First-principles data

- ferroelectric orthorhombic HfO2, Y_Hf–Si_Hf complex, charge 0, spin 1/2, about C1 symmetry, nucleus: Y with 8 O at 2.21 to 2.81 Å, part of the defect, 4.44 Å from the atom with the most spin: hybrid DFT (HSE06) (remark: a lower, rearranged state exists; the electron may be partly the host's own; the isotropic part lacks core polarization) smallest-magnitude principal component of A(⁸⁹Y) 0.08 MHz, ⁸⁹Y hyperfine A-tensor eigenvalue of second-largest magnitude 0.11 MHz, largest-magnitude principal value of the ⁸⁹Y hyperfine tensor 0.18 MHz
- wurtzite AlN (P63mc), Y on Al's site next to a vacancy of Al, charge 0, spin 3/2, about Cs symmetry, nucleus: Y with 5 N at 2.15 to 2.61 Å, part of the defect, 4.28 Å from the atom with the most spin: hybrid DFT (HSE06) (remark: the isotropic part lacks core polarization) smallest-magnitude principal component of A(⁸⁹Y) 0.78 MHz, ⁸⁹Y hyperfine A-tensor eigenvalue of second-largest magnitude 2.51 MHz, largest-magnitude principal value of the ⁸⁹Y hyperfine tensor 2.53 MHz
- HfSiO4 (I41/amd, #141), Y_Hf–Y_Hf complex, charge 0, spin 1, about C2h symmetry, nucleus: Y with 8 O at 2.13 to 2.45 Å, part of the defect, 2.35 Å from the atom with the most spin, mean of 2 alike: hybrid DFT (HSE06) (remark: the isotropic part lacks core polarization) smallest-magnitude principal component of A(⁸⁹Y) 3.31 MHz, ⁸⁹Y hyperfine A-tensor eigenvalue of second-largest magnitude 3.34 MHz, largest-magnitude principal value of the ⁸⁹Y hyperfine tensor 3.59 MHz
- HfZrO4 (Pc), C on O's site next to Y on Zr's site, polar orthorhombic phase, Hf and Zr in alternate (001) planes, charge +2, spin 1/2, on the O site with 2 Hf and 2 Zr at a mean 2.19 Å, about C1 symmetry, nucleus: Y with 7 O at 2.11 to 2.82 Å, part of the defect, 3.3 Å from the atom with the most spin: hybrid DFT (HSE06) (remark: the isotropic part lacks core polarization) smallest-magnitude principal component of A(⁸⁹Y) 0.30 MHz, ⁸⁹Y hyperfine A-tensor eigenvalue of second-largest magnitude 0.46 MHz, largest-magnitude principal value of the ⁸⁹Y hyperfine tensor 0.52 MHz
- cubic Y2O3, V_O–N_O complex, charge 0, spin 1/2, about C1 symmetry, nucleus: Y with 4 O at 2.20 to 2.34 Å and 1 N at 2.25 Å, 4.25 Å from the atom with the most spin: hybrid DFT (HSE06) (remark: hardly checked against measurements for such a metal; the orbital term is left out, and may be large; the isotropic part lacks core polarization) smallest-magnitude principal component of A(⁸⁹Y) -32.3 MHz, ⁸⁹Y hyperfine A-tensor eigenvalue of second-largest magnitude -32.8 MHz, largest-magnitude principal value of the ⁸⁹Y hyperfine tensor -42.7 MHz
- hexagonal La2O3 (P-3m1, #164), Y_La–Ge_La complex, charge 0, spin 1/2, about Cs symmetry, nucleus: Y with 7 O at 2.24 to 2.55 Å, part of the defect, 3.41 Å from the atom with the most spin: hybrid DFT (HSE06) (remark: this charge is never the stable one; the isotropic part lacks core polarization) smallest-magnitude principal component of A(⁸⁹Y) -1.96 MHz, ⁸⁹Y hyperfine A-tensor eigenvalue of second-largest magnitude -2.06 MHz, largest-magnitude principal value of the ⁸⁹Y hyperfine tensor -2.33 MHz